[PBEsol + harmonic transition-state theory on rescaled r2SCAN geometries and vibrations] IrO2 [P42/mnm], Cl migration by the interstitial mechanism, at rest Cl takes a site of O and pushes that atom out, in the fastest direction, along [001], under 1 bar each of HCl and H2, as if the solution stayed dilute and no compound formed (remark: not checked against measurements; one saddle of the network is mostly a move of host atoms, with an assumed prefactor; an unconverged hop may be higher; a lower path may have been missed; reaching this path from the most stable site may cost more): log₁₀ of the permeability Φ (atoms m⁻¹ s⁻¹) at 100 °C = -79.0, log₁₀ of the permeability Φ (atoms m⁻¹ s⁻¹) at 400 °C = -36.3, log₁₀ of the permeability Φ (atoms m⁻¹ s⁻¹) at 800 °C = -16.4
[RPBE//rev-vdW-DF2] the reaction Ru(CH2CHCH2)2(cod)* → Ru(CH2CHCH2)2* + cod* on Ru(0001) precovered with 7.5 CO per nm², 1.59 nm² cell, cod: 1,5-cyclooctadiene (remark: only an estimate, as no saddle converged; the clean surface's value is doubtful): ΔΔE_TS (covered − clean, each vs. gas phase) = 2.40 eV